PBE+D3(BJ) gives trigonal TaTiS2Se2 (P3m1) a density of 6.246 g/cm³, a mean distance to the nearest neighbour of 2.489 Å, a lattice constant a of 3.367 Å, a lattice constant c of 12.21 Å and a mean distance from the Ti site to its 6 nearest neighbours of 2.494 Å.
PBEsol predicts that CrNbN2 (P4/mmm) has a magnetic moment of 0.56 μB per atom.